DFT results

| formula | symmetry | system | functional | remark | electron band mass [m_e] | measured |
|---|---|---|---|---|---|---|
| LiAgPb2S3 | Cm | - | rVV10 | - | 0.25 | - |
| FeScSrBaO6 | F-43m, no. 216 | - | PBEsol | not the ground state; doubtful: the gap is so narrow that the bands may be inverted | 0.72 | - |
| Ga3N2P | Cmc21 | - | HSE06 | - | 0.18 | - |
| RhSrRbF6 | F-43m, no. 216 | - | r2SCAN | - | 1.91 | - |
| LiYBaSe3 | Cmcm, no. 63 | - | r2SCAN | - | 0.48 | - |
| TiAgCu3Te4 | I222, no. 23 | biaxially strained by -0.8% in the (001) plane | GLLB-SC | - | 0.78 | - |
| CaPb2B6O12 | R-3, no. 148 | (0001) biaxial strain, ε_∥ = -2.25%, ε_⊥ = 0 | rev-vdW-DF2 | - | 2.02 | - |
| NaCdPS4 | I-4 | - | r2SCAN | - | 0.44 | - |
| quartz-type germania | - | - | PBEsol | - | 0.40 | - |
| Sr4As2ClBr | P-1, no. 2 | pressure: 3 GPa | r2SCAN | - | 0.35 | - |
| RbTe | Pbam, no. 55 | +1.6% axial strain in the [100] direction | LDA | doubtful | 0.91 | - |
| C14H4S12 | P-1 | -3% biaxial strain in the (001) plane | mTASK | - | 2.45 | - |
| GaIn7Se4S4 | P3m1, no. 156 | - | r²SCAN+D3(BJ) | - | 0.18 | - |
| Nb6Ti7Li2O30 | P3, no. 143 | -4.5% axial strain along [1-100] at fixed cross-section | r2SCAN | doubtful | 2.98 | - |
| C4H5N3O2 | P1, no. 1 | - | rVV10 | doubtful | 2.54 | - |
| MgZrSi2O7 | C2 | - | vdW-DF | - | 1.83 | - |
| Lu2Ba3O6 | I4/mmm, no. 139 | - | MS0 | - | 1.17 | - |
| BiYbO4 | I41/amd, no. 141 | - | PBEsol | - | 0.17 | - |
| NiCr2TiO6 | R3 | - | HSE06 | - | 1.89 | - |
| PdGeS2Se | C2/m, no. 12 | biaxially strained by -0.75% in the (010) plane | rev-vdW-DF2 | - | 0.34 | - |
| Rb3SbF6 | R3, no. 146 | biaxially strained by -1% in the (0001) plane | PBEsol | - | 1.90 | - |
| distrontium iridium tetroxide (Sr2IrO4) | P4/mmm, no. 123 | - | PBEsol | doubtful: the gap is so narrow that the bands may be inverted | 7.96 | - |
| TiVF6 | I4/mmm | - | PBEsol | doubtful | 1.05 | - |
| Ge4H6Cl10Si4 | P-1, no. 2 | - | rVV10 | - | 0.88 | - |
| BaNa2SiSe4 | I-42m, no. 121 | - | r2SCAN | - | 0.45 | - |
| C12H12S4 | P21/c, no. 14 | pressure: 3 GPa | r²SCAN+D3(BJ) | - | 6.29 | - |
| BiSc2LiO6 | R3, no. 146 | biaxially strained by -1.5% in the (0001) plane | r2SCAN | doubtful | 0.79 | - |
| AgCuC4N6 | Amm2, no. 38 | biaxially strained by -1% in the (001) plane | r2SCAN | - | 0.42 | - |
| hcp argon | - | - | HSEsol | - | 0.60 | Ar (solid, Fm-3m): electron mass 0.5 m_e (from Wannier series of Xe impurity, impurity exciton spectra) |
| Y2ScInN4 | Pmmm | - | r²SCAN+rVV10 | - | 0.26 | - |
| ordered AlP0.25As0.75 | Amm2, no. 38 | - | r²SCAN+D4 | - | 0.31 | - |
| C3Cl3N3 | C2/c, no. 15 | - | HSE06+D3 | - | 2.27 | - |